## CuPt-ordered In0.5Ga0.5P(11-20) surface [R3m, #160], 8.0 Å film
GLLB-SC results
computed bandgap energy: 2.41 eV
experiment: bulk In0.5Ga0.5P (CuPt-ordered, R3m): band gap 1.85 eV (298 K, ordered alloy, smallest gap observed)